Simulation summary

formula  space group  system  theory  remark  result
tantalum niobium oxide TaNbO$_{5}$  No. 26  +3% biaxial strain in the (010) plane  r2SCAN meta-GGA  -  maximum distance from O to its first-shell neighbors 1.937 angstrom
barium strontium ruthenium oxide BaSrRu$_{2}$O$_{6}$  No. 38  +0.75% biaxial strain in the (100) plane  DFT (PBE)  -  maximum distance from O to its first-shell neighbors 2.083 angstrom; strain along the (100) plane normal -0.427 %
ferberite (FeWO$_{4}$)  -  -1.6% uniaxial strain along [001]  DFT (PBE)  -  maximum distance from O to its first-shell neighbors 2.137 angstrom; average transverse strain 0.504 %
TaVO5  P2/m  at 5 GPa  DFT (PBEsol)  -  maximum distance from O to its first-shell neighbors 2.058 angstrom; volumetric strain -4.518 %
sinoite (Si$_{2}$N$_{2}$O)  -  +3% biaxial strain in the (001) plane  DFT (PBEsol)  -  maximum distance from O to its first-shell neighbors 1.655 angstrom; strain along the (001) plane normal -1.119 %
magnesium copper oxide MgCu$_{2}$O$_{3}$  No. 59  +3% biaxial strain in the (001) plane  DFT (PBEsol)  -  maximum distance from O to its first-shell neighbors 2.133 angstrom; strain along the (001) plane normal -2.481 %
magnesium iron oxide MgFeO$_{2}$  No. 47  +1% biaxial strain in the (001) plane  DFT (PBE)  -  maximum distance from O to its first-shell neighbors 2.167 angstrom; strain along the (001) plane normal -0.871 %
lutetium aluminum hafnium oxide LuAlHfO$_{5}$  No. 38  -  r2SCAN meta-GGA  -  maximum distance from O to its first-shell neighbors 2.322 angstrom
MgZnO2  Pm  -1% biaxial strain in the (001) plane  DFT (PBE)  -  maximum distance from O to its first-shell neighbors 2.173 angstrom; strain along the (001) plane normal 0.573 %
GeSi2O6  C222  -3% biaxial strain in the (001) plane  DFT (PBEsol)  -  maximum distance from O to its first-shell neighbors 1.726 angstrom; strain along the (001) plane normal 3.616 %
ruthenium iridium niobium oxide RuIr$_{2}$NbO$_{8}$  No. 44  -  DFT (PBEsol)  -  maximum distance from O to its first-shell neighbors 2.059 angstrom
AuCr2GaO4  C2/m  -1% biaxial strain in the (001) plane  DFT (PBEsol)  not the ground state  maximum distance from O to its first-shell neighbors 2.103 angstrom; strain along the (001) plane normal 0.937 %
GeSiN$_{2}$O  No. 9  +1.5% biaxial strain in the (001) plane  DFT (PBEsol)  -  maximum distance from O to its first-shell neighbors 1.776 angstrom; strain along the (001) plane normal -0.365 %
LiMoP2O8  P21/c  -1.5% uniaxial strain along [100]  DFT (PBE)  -  maximum distance from O to its first-shell neighbors 1.599 angstrom; average transverse strain 0.420 %
NaAgH2O2  Pma2  +2.4% biaxial strain in the (010) plane  DFT (PBEsol)  -  maximum distance from O to its first-shell neighbors 0.988 angstrom; strain along the (010) plane normal -1.772 %
GeSi$_{3}$O$_{8}$  No. 5  -1% uniaxial strain along [001]  DFT (PBEsol)  -  maximum distance from O to its first-shell neighbors 1.743 angstrom; average transverse strain -0.051 %